First-principles data

O-precovered Ru(0001) (0.25 ML, hcp sites, 2×2), surface Ru atom (bonded to 9 Ru, and to N of the adsorbate; 1.2 Å below the adsorbate-free surface's top heavy atom) beside intact adsorbed aniline, coverage = 0.99/nm2 / r2SCAN on r2SCAN+rVV10 geometries / Bader effective charge of ruthenium in the ground state 0.12 e / final-state Bader charge of Ru, including the core-hole charge -0.17 e
clean RuAl(110), surface Ru atom (bonded to 6 Al and 4 Ru, and to S of the adsorbate; 0.1 Å above the adsorbate-free surface's top heavy atom; one of 2 alike) beside intact adsorbed BuSH, coverage = 1.00/nm2 / r2SCAN on r2SCAN+rVV10 geometries (remark: at best metastable, as a reacted form is lower) / Bader effective charge of ruthenium in the ground state -1.54 e / final-state Bader charge of Ru, including the core-hole charge -1.41 e